First-principles data

- cubic Zr4As3N [No. 221]: PET-OMAD-S (machine-learned potential) (remark: doubtful: the cell and its end members may not have kept one structure) energy of mixing from ZrN and ZrAs in the Fm-3m structure 352.1 meV/atom